With PBEsol, we obtain for Ge3N4 in I-43d a heat of formation of -0.18 eV atom⁻¹. In the lab, Ge3N4 (phase not stated) shows a formation enthalpy of -15.7 kcal/mol (298 K).

Calculations on HfTiV2O8 in P2 (biaxial ε∥ = -1.6%, (001) plane) with MACE-MPA-0 (machine-learned potential) yield a volume of 12.2 Å3/atom.

With LDA, we obtain for HfZr2TiSi8 in Cm (+2.25% shear strain between [001] and [010]) an average DOS within approximately ±0.4 eV of the Fermi level of 0.269 states/eV per atom.

Calculations on Mg3CdZn4O8 in Pm (-1% uniaxial strain along [001]) with PBEsol yield a me* of 0.20 m0.

Calculations on Ga4P2AsSb in R3m with GFN1-xTB (tight binding) yield a wavenumber of the lowest-lying optical phonon at the Brillouin zone centre (negative if imaginary) of 29.83 cm^-1.

Calculations on SbTaO4 in I-4m2 with SevenNet-0 (machine-learned potential) (remark: without LO-TO splitting) yield a maximum zone-center phonon frequency (no LO-TO splitting) of 570 cm^-1.

Calculations on Ga4AlP4As in Imm2 (biaxial ε∥ = +1.6%, (001) plane) with PBEsol yield a me* of 0.31 m0.

With vdW-DF-cx, we obtain for LiMg6GaO8 in P4/mmm a calculated minimum direct band gap of 2.833 eV.

With MACE-MPA-0 (machine-learned potential), we obtain for CdHgSe2 in R3m a K0 of 39 GPa.

With PBEsol, we obtain for Ga3AlP4 in P3m1 a me* of 0.29 m0.

With PBE+SOC, we obtain for Ga2AlSb3 in P3m1 (remark: doubtful: it includes the strain energy of another functional's geometry) a heat of formation of -0.16 eV atom⁻¹.

With r2SCAN, we obtain for Zr3SiO8 in P2/m (on the lattice of Sn3SiO8) a mean nearest-neighbour (NN) spacing of 1.932 angstrom and a Zr-site bond length averaged over the 6 nearest neighbours of 2.060 angstrom.